{"formula": "monoclinic H1 In1 S1", "sg": "Pm", "case": "-2% [001] uniaxial strain", "xc": "LDA", "computed smallest direct gap [eV]": 1.670}
{"formula": "tetragonal In1 Na1 Se2", "sg": "I-42d", "xc": "r2SCAN", "density [g/cm³]": 4.043, "mean distance to the nearest neighbour [Å]": 2.666, "lattice constant a [Å]": 6.741, "lattice constant c [Å]": 10.69, "mean distance from the Se site to its 4 nearest neighbours [Å]": 2.739}
{"formula": "trigonal Cl6 Mg1 Ti1", "sg": "P3", "xc": "HISS", "computed band gap [eV]": 3.19}
{"formula": "tetragonal Fe2 In1 Zr1", "sg": "P4/mmm", "xc": "r2SCAN", "remark": "doubtful: it relaxed to a cell whose proportions differ from the given one's by over 8%", "density of states within about 0.2 eV of the Fermi level [states/eV per atom]": 0.839, "mean Fermi velocity [10⁵ m/s]": 2.937, "spin polarisation near the Fermi level [%]": -29.60, "shear modulus (Hill average) [GPa]": 37.14, "Young's modulus (Hill average) [GPa]": 99.26, "elastic constant C11 [GPa]": 133.8}
{"formula": "NbAgSi2", "sg": "P4/nmm", "xc": "OFR2", "volume [Å³ per atom]": 15.4}
{"formula": "Cd2ZnSSe2", "sg": "Cmc21", "xc": "r2SCAN", "electron effective mass [electron masses]": 0.13}
{"formula": "monoclinic Mg2 S1 Se1 Te6 Zn6", "sg": "Cm", "xc": "r2SCAN", "volume [Å³ per atom]": 27.6}
{"formula": "trigonal Co3 Mn5 Nb3 Zn1", "sg": "P3m1", "xc": "r2SCAN", "remark": "doubtful", "transverse speed of sound in a polycrystal [km/s]": 2.621, "elastic Debye temperature [K]": 367.5}